When P42/nmc-phase Hf0.5Zr0.5O2 with 6.25% La and 3.12% Ge cation substitution, compensated by vacancies on 1.56% of the O sites (stress-free, one quasi-random Zr15Hf14La2GeO63 cell) is calculated with hybrid DFT (HSE06) (remark: not checked against measurements), the computed E_g (counting any defect levels) is 5.82 eV.

We ran optB88-vdW//rev-vdW-DF2 on the splitting of surface-bound HCOOH into surface-bound CHOH and one O adatom on Ru(0001) with C6H5C2H5 preadsorbed at an areal density of 1.3 nm⁻² (1.59 nm² cell, PhEt: ethylbenzene) (remark: the same calculation in rev-vdW-DF2 missed its lab check on clean surfaces' barriers; an adsorbed state may be short-lived) and found that its E_a,rev (from separately adsorbed products) is 1.03 eV.

We ran HSE06 ΔSCF on r2SCAN geometries on an In atom (with a share of the trapped electrons; neighbours O at 2.17, 2.24, 2.25 and 2.55 Å; nearest metal In at 2.86 Å; 0.99 Å from the defect) at an O vacancy (charge 0; the missing O was bonded to 2 In and 1 Ga; nearest metals In at 1.0 Å, In at 2.2 Å, Ga at 2.9 Å, Ga at 3.4 Å and Zn at 3.7 Å) in a-InGaZnO4 (cooling rate 270 K/ps) (remark: not checked against measurements; a learned potential made the glass; the structure isn't a minimum in HSE06) and found that its In 3d XPS binding energy shift vs. the mean over In atoms in the defect-free film is -0.21 eV.

When the reaction EtCpH* → (EtCp)* + H* on Mo(110) (EtCpH: 1-ethylcyclopentadiene) is calculated with rev-vdW-DF2 (remark: not checked against measurements), the reaction energy E_rxn, non-interacting separate adsorbates is -0.69 eV.

We ran transition-state theory on optB88-vdW//r2SCAN+rVV10 on the reaction Zr(NMe2)4 → C8H23N4Zr* + H* (by C-H scission, on the surface's metal atoms; Zr(NMe2)4 = tetrakis(dimethylamido)zirconium) at a full inhibitor layer of aniline (bound by aniline → C6H6N* + ½ H2; 4.5 per nm²) on bare TiN(100) (1.78 nm² cell, gas at 10 Pa) (remark: not checked against measurements; a higher saddle may lie on the way; an unconfirmed saddle; its electronic state is in doubt; with estimated vibrations) and found that its Arrhenius activation energy of the surface reaction starting from the adsorbed state at 250 °C is 2.86 eV and its decadic logarithm of the rate coefficient in s⁻¹ for reaction out of the adsorbed state at 250 °C is -20.1.

We ran ωB97M-V/C-PCM//B3LYP-D4 with no outer waters and a literature proton hydration energy on the proton-assisted ligand exchange of aqueous [ZrCl(OH)3(H2O)2] with Cl⁻ ([ZrCl(OH)3(H2O)2] + Cl⁻ + H⁺ ⇌ [ZrCl2(OH)2(H2O)2] + H2O) (remark: not checked against measurements, and ωB97M-V/SMD's mean absolute error on binding constants is 8.1 log units) and found that its log K at 25 °C is 2.6.

When gaseous SeMe(vinyl) (name: methyl(vinyl)selenium) is calculated with B2GP-PLYP-D3(BJ)//ωB97X-D3(BJ) (remark: not checked against measurements; the ion is at best metastable), the adiabatic electron affinity for forming the anion as weakly bound fragments is -0.39 eV and the VDE (fragmented anion, loosely held together) is 2.18 eV.

When the Ag_Nb defect 3.3 Å beneath the Si-terminated (10-12) surface of NbSi2 is calculated with rev-vdW-DF2, the Ag height above the topmost atoms of the clean surface is -3.39 Å, the displacement Δr of Ag from its nominal lattice site is 0.11 Å, the d_min(Ag–Si) is 2.59 Å, the d_min(Ag–Nb) is 3.15 Å, the Bader charge on Ag is -0.31 e and the maximum host-atom displacement is 0.17 Å.